{"formula": "cubic Cs₃Sb", "case": "under uniaxial strain of +2.4% in the [110] direction", "xc": "PET-OMAD-S (machine-learned potential)", "volume [Å³/atom]": 46.1}
{"formula": "In2GaAsSb2", "sg": "Imm2", "xc": "PET-OMat-S (machine-learned potential)", "volume [Å³/atom]": 31.9}